{"compound": "Zn4S3O", "space_group": "P-43m", "method": "PBE", "mixing energy relative to ZnS and ZnO in the F-43m structure [meV/atom]": 68.24}
{"compound": "L12 Ni3Sn", "space_group": "No. 221", "method": "PBEsol", "density of states within about 0.2 eV of the Fermi energy [states/eV per atom]": 0.700, "average electron speed at the Fermi level [10⁵ m/s]": 1.506, "isotropic shear modulus μ (Hill approximation) [GPa]": 88.62, "VRH-averaged elastic modulus E [GPa]": 230.0, "C11 [GPa]": 275.2, "C12 [GPa]": 146.4}